First-principles data

GaAlCO (P3m1) | PBE (remark: doubtful) | density of states within about 0.4 eV of the Fermi level: 0.109 states/eV per atom
Au4Na2KCs (Pmmm), 3 + 3 superlattice | PBE | density: 7.226 g/cm³ | mean distance to the nearest neighbour: 3.174 Å | lattice constant a: 3.842 Å | lattice constant b: 7.790 Å | lattice constant c: 23.17 Å | mean distance from Cs to its 14 nearest neighbours: 3.787 Å
Zn2MgCdSe2S2 (P3m1), 4 + 4 superlattice | revPBE | formation energy: -0.84 eV per atom
In4Ga2Sb3As3 (P-4m2), 1 + 1 superlattice | r²SCAN | computed band gap: 0.00 eV
NbSSe, freestanding sheet, two layers, parallel, Se over a hollow | PBE+D3(BJ) | lattice constant a: 3.364 Å | mean distance to the nearest neighbour: 2.507 Å | height between the outermost atoms: 9.312 Å | spacing of the two layers' centres: 6.066 Å
SnS2 (tin disulfide), freestanding sheet, two layers, parallel, S over a deeper S | PBE+D3(BJ) | computed band gap: 1.53 eV
LaLuGeI2, sheet, two layers, parallel, I over I | HSE06 (remark: doubtful: the run may have ended in a false, metastable or unconverged electronic or spin state) | computed band gap: 0.21 eV
SnSb2Se2Te2, sheet | r²SCAN (remark: doubtful) | ionization potential: 5.18 eV
TaCrP2 (Imm2) | PBE | volume: 14.4 Å³ per atom
TiSe2 (titanium diselenide), freestanding sheet | PBE+D3(BJ) | density of states within about 0.2 eV of the Fermi level: 0.307 states/eV per atom
LaYSc2O6 (P-6m2), 2 + 2 superlattice | MACE-MPA-0 (machine-learned potential) | shear modulus (Hill average): 61.60 GPa | Young's modulus (Hill average): 161.3 GPa | Poisson's ratio (Hill average): 0.309 | longitudinal speed of sound in a polycrystal: 6.874 km/s | transverse speed of sound in a polycrystal: 3.611 km/s | elastic Debye temperature: 492.6 K
Cd3Zn3S2Se2Te2 (Pm), 1 + 1 superlattice | PBE | density: 5.141 g/cm³ | mean distance to the nearest neighbour: 2.507 Å | lattice constant a: 6.049 Å | lattice constant b: 4.241 Å | lattice constant c: 12.72 Å | β of the conventional cell: 90.02 °
Pt2Co4IrPd (P2/m), 1 + 1 superlattice | PBEsol | volume: 12.8 Å³ per atom
TiPtSiGe (Pm), 1 + 1 superlattice | WC | density of states within about 0.4 eV of the Fermi level: 0.434 states/eV per atom
GaSe (gallium selenide), freestanding sheet | r²SCAN (remark: doubtful: it includes the strain energy of another functional's geometry) | formation energy: -0.69 eV per atom
WS2 (tungsten disulfide), freestanding sheet, two layers, parallel, S over S | SevenNet-l3i5+D3(BJ) (machine-learned potential) | binding energy of the two layers: 0.400 J/m²
SnCdSeS (R-3m), 2 + 2 superlattice | PBEsol | density: 6.150 g/cm³ | mean distance to the nearest neighbour: 2.809 Å | lattice constant a: 4.051 Å | lattice constant c: 38.99 Å | mean distance from S to its 6 nearest neighbours: 2.812 Å | mean distance from Se to its 6 nearest neighbours: 2.888 Å
H2CaCdO2Cl2 (P3m1), 2 + 2 superlattice | SevenNet-0 (machine-learned potential) | volume: 16.4 Å³ per atom
MgI2 (magnesium iodide), freestanding sheet, two layers, parallel, I over Mg | HSE06 | computed smallest direct gap: 4.877 eV
TiNb2HfSi8 (Amm2) | PBE | density of states within about 0.4 eV of the Fermi level: 0.408 states/eV per atom
NiFeB2 (Pmc21), 1 + 1 superlattice | AM05 (remark: doubtful: the average over energy may be far from the value at the Fermi level itself, and can even change the other way) | density of states within about 0.4 eV of the Fermi level: 0.402 states/eV per atom
InSc2N3 (Immm) | PET-OMat-S (machine-learned potential) | volume: 12.0 Å³ per atom
ZrHfS2TeSe (Pm), 1 + 1 superlattice | PBE+D3(BJ) | formation energy: -1.38 eV per atom
GaInSSe, freestanding sheet, two layers, turned 180°, Se over In | PBE+D3(BJ) | computed smallest direct gap: 1.333 eV
GaInTe2, freestanding sheet, two layers, parallel, Te over Ga | PBEsol+D4 | binding energy of the two layers: 0.348 J/m²
cubic perovskite cesium lead chloride | PBEsol | mean electron effective mass: 0.25 electron masses
GaScO3 (R3c) | SevenNet-l3i5 (machine-learned potential) | volume: 11.0 Å³ per atom
Al3PSb2 (Imm2) | LDA | mean electron effective mass: 0.37 electron masses
Ni2Co2Si3Ge (Pm), 1 + 1 superlattice | MS2 | density of states within about 0.4 eV of the Fermi level: 0.324 states/eV per atom
Ni4PtPdFe2 (Pm), 2 + 2 superlattice | MACE-MPA-0 (machine-learned potential) | shear modulus (Hill average): 90.75 GPa | Young's modulus (Hill average): 236.2 GPa | Poisson's ratio (Hill average): 0.301 | longitudinal speed of sound in a polycrystal: 5.445 km/s | transverse speed of sound in a polycrystal: 2.903 km/s | elastic Debye temperature: 416.2 K
CaC2-type barium peroxide | PBEsol | hole mass (harmonic mean over directions): 2.834 m_e
Ga2InAlSbAs3 (R3m), 1 + 1 superlattice | PBE | formation energy: -0.24 eV per atom